Simulation summary

compound, system, method, remark, result
polar orthorhombic (Pca21) HfO2 with Sn on 6.25% of the cation sites, "clamped to the polar phase's (111) plane at 0% biaxial strain, in its own lowest orientation, one quasi-random Hf30Sn2O64 cell", r2SCAN+rVV10, -, effective coordination number around Sn 6.6; average bond distance of Sn to its bonded neighbors 2.116 Å; effective coordination number around Hf 6.8; average bond distance of Hf to its bonded neighbors 2.131 Å; effective coordination number around O 3.4; average bond distance of O to its bonded neighbors 2.129 Å
monoclinic ZrO2 (P21/c) alloyed with Sn at 6.25% of the metal sites, "lattice-matched to the polar phase's (111) plane under -2% biaxial strain, own minimum-energy orientation, cation disorder from a single Zr30Sn2O64 SQS", r2SCAN+rVV10, the monoclinic phase is strongly distorted, effective coordination number around Sn 5.8; average bond distance of Sn to its bonded neighbors 2.064 Å; effective coordination number around Zr 6.3; average bond distance of Zr to its bonded neighbors 2.123 Å; effective coordination number around O 3.2; average bond distance of O to its bonded neighbors 2.123 Å